DFT results

- NiHfAs2, (001) slab, around 13 Å in thickness, indices relative to the ordered structure's axes, outermost As exchanged for P: r2SCAN near-Fermi-level density of states (DOS, window half-width ≈ 0.2 eV) 0.443 states/eV per atom
- LaNiSiN(100) surface [P4/nmm, tetragonal], 5.7 Å thick layer: r2SCAN surface energy γ 1.66 J m⁻²
- Fr2Ni3Te4(110) surface [Fmmm, orthorhombic], 5.7 Å thick layer: r2SCAN workfunction 2.84 eV
- InGaSSe [Pmn21, orthorhombic], neutral gallium vacancy, 32-atom supercell, referenced to the pure elements: PET-OMAD-S (machine-learned potential) formation enthalpy 2.88 eV
- La2CuSi [R3m], neutral Si vacancy, 32-atom cell: PBEsol near-Fermi-level density of states (DOS, window half-width ≈ 0.4 eV) 0.772 states/eV per atom
- V2FeS4 [Pm]: PET-OMat-S (machine-learned potential) incompressibility 62 GPa
- Li5CuO4(100) surface [P-1, triclinic], 13.2 Å thick layer: PBEsol+U+D3(BJ) ionization energy 4.46 eV
- A15 triniobium aluminide [Pm-3n, cubic], rhenium at the aluminum position, on 1 of 8 sublattice sites: r2SCAN substitution energy -0.37 eV
- Hf2NiCu3Al2 [P3m1, trigonal], zirconium at the hafnium position (14-fold site), on 1 of 8 sublattice sites: vdW-DF3-opt2 near-Fermi-level density of states (DOS, window half-width ≈ 0.4 eV) 0.448 states/eV per atom
- HfSTe [P2/m, monoclinic], 2D form, 4-layer slab: BEEF-vdW calculated band gap E_g 0.00 eV
- rock-salt gadolinium bismuthide(001) surface, 15.7 Å thick layer: HSE06 (remark: doubtful) near-Fermi-level density of states (DOS, window half-width ≈ 0.2 eV) 0.082 states/eV per atom, spin polarization ratio near the Fermi energy 42.59 %
- Cu2HgGeS3Te(010) surface [Cm, monoclinic], 11.9 Å thick layer: BEEF-vdW (remark: doubtful: it includes the strain energy of another functional's geometry) surface energy γ 0.33 J m⁻²